1. orthorhombic Zn2CdO3 (Fmmm, orthorhombic): r²SCAN average volume per atom 11.1 A^3/atom
2. (110)-oriented tetragonal ordered AgCl0.5Br0.5 surface (I-42d, tetragonal), 4.2 Å slab: HSEsol valence band maximum below the vacuum level 7.00 eV
3. (11-20)-oriented trigonal Al2Ga2NP3 surface (P3m1, trigonal), 7.3 Å slab: r²SCAN valence band maximum below the vacuum level 5.72 eV
4. hexagonal NiY6Si2 (P-62m, hexagonal): OFR2 average volume per atom 24.1 A^3/atom
5. triclinic Ge6SiC (P1, triclinic), neutral germanium monovacancy (site 1 of 6), relative to the pure elements, supercell of 32 atoms: BEEF-vdW (remark: doubtful: it includes the strain energy of another functional's geometry) ΔEf 1.08 eV
6. monoclinic Ge2ZrF8 (C2/m, monoclinic), sheet, 3 monolayers: r²SCAN+rVV10 cleaving energy 0.24 J/m²
7. (001)-oriented orthorhombic Ga2PtZr surface (Pnma, orthorhombic), 19.7 Å slab: HSE12 theoretical energy band gap 0.00 eV
8. Fe3Al2B2 (Cmmm), (100) surface, 4.3 Å film: PBEsol+DMFT largest long-lived d-shell local moment in the paramagnetic state 2.498 μ_B, largest instantaneous d-electron local moment 2.688 μ_B